{"compound": "MgZnO2, Pmc2₁ phase, with 3.12% of O replaced by F (1.3 × 10^21 cm^-3)", "system": "ordered alloy, periodic array of neutral dopants, site beside 2 Mg and 2 Zn, at the undoped r2SCAN lattice, site symmetry m, no spin-orbit coupling", "method": "HSE06 on r²SCAN geometries", "remark": "not checked against measurements; another form is close in energy, and other methods may prefer it", "Fermi energy measured from the bottom of the conduction band in the dopant-free host with as many added electrons and a uniform neutralizing background [eV]": 1.144}
{"compound": "ZnTe (F-43m) with 6.25% of the Te atoms replaced by Br (1.1×10²¹ cm⁻³)", "system": "periodic impurity array (q = 0), undoped r2SCAN+rVV10 latt. params., w/o SOC", "method": "LAK on r²SCAN geometries", "remark": "not checked against measurements; the sampled k-points may miss some valleys", "Fermi energy measured from the bottom of the conduction band in the dopant-free host with as many added electrons and a uniform neutralizing background [eV]": 0.570}